{"compound": "Mo self-diffusion along the coincidence interface of Mo(110) with bcc Ta(110)", "system": "9:8 lattice match, 19.5° rotation, strains of 1.1% and 1.1% in Ta", "method": "RPBE", "remark": "the same calculation in r2SCAN missed its lab check; an idealized interface; metastable, as the host can rebuild around the defect; an atom of the conductor has entered the other material", "V_Mo formation energy [eV]": 1.76}